compound & space group & case & theory & calculated bandgap [eV] & lab value \\
\hline
RbTlO2 & R3m & - & HSE06 & 2.1 & - \\
MgSiP2 & Cm & - & TM & 0.3 & MgSiP2 (chalcopyrite, I-42d): band gap = 2.03 eV \\
SnGeSiO6 & P312 & under biaxial strain of -4.5% in the (0001) plane & HSE06 & 5.0 & - \\
CsAlS2 & C2/c & - & HSE06 & 4.4 & - \\
MnBeZn2O4 & I-42m & - & PBEsol+DMFT & 2.8 & - \\
VNb4 & R-3m & - & r2SCAN-L & 0.0 & - \\
La2P & I41/amd & - & optB88-vdW & 0.0 & - \\
GeSi3 & P3m1 & ε_biax = +2.4% in the (0001) plane, all other strains zero & HSE06 & 1.0 & - \\